an N vacancy near the interface of SiO2 on Si3N4, 6.2 Å into the amorphous Si3N4 from interface 2, at a site bonded to 3 Si by r²SCAN (remark: one site in one model; a metastable level in HSE06; the glass itself may hold the carrier; includes a wider rearrangement of the stack; not converged with the cell's size; the same calculation in HSE06 missed its lab check) → defect level (+3/+2) above EV of a-Si3N4 0.21 eV